Calculated properties

We ran DFT (LDA) on TlOCl (Pmmn, orthorhombic) and found that its calculated E<sub>gap</sub> is 0.79 eV.